DFT results

r2SCAN run on CuMgMnPtSe₄ (space group P-4m2, no. 115) finished: atomic volume = 23 Å3/atom